Q: What does DFT-PBEsol give for LiSrCuF6 (space group P312, #149)?
A: The maximum spin magnetic moment on a single atom is 1.128 Bohr magnetons.

Q: What does DFT-PBEsol give for the N(O) defect (2-fold site) in SrH2PbO2Br2 (space group Cm, #8) (1 of 16 replaced) (remark: doubtful: the result may have an error that comes from the set-up or the analysis)?
A: The maximum spin magnetic moment on a single atom is 0.207 Bohr magnetons.

Q: What does DFT-r2SCAN give for Rb2CdNiF6 (space group Fm-3m, #225) (remark: not the ground state)?
A: The maximum spin magnetic moment on a single atom is 1.755 Bohr magnetons.

Task: estimate the HISS result for a (11-20) slab of LaCoPoO6 (space group P312, #149) (5.2 Å thick).
Answer: maximum spin magnetic moment on a single atom 1.237 Bohr magnetons

Q: What does DFT-HSE06 give for a (11-20) slab of rosiaite-type manganese antimonate (7.8 Å thick)?
A: The maximum spin magnetic moment on a single atom is 4.440 Bohr magnetons.

Q: What does HSE12s give for a (0 0 1) slab of VSi2O6 (space group C2/c, #15) (10.0 Å thick)?
A: The maximum spin magnetic moment on a single atom is 1.578 Bohr magnetons.

Q: What does DFT-HSE06 give for InCr4NiSe8 (space group I-4m2, #119) (remark: doubtful)?
A: The maximum spin magnetic moment on a single atom is 3.132 Bohr magnetons.

Task: estimate the r2SCAN+rVV10 result for MgNiF5 (space group C2/c, #15) (remark: not the ground state).
Answer: maximum spin magnetic moment on a single atom 0.891 Bohr magnetons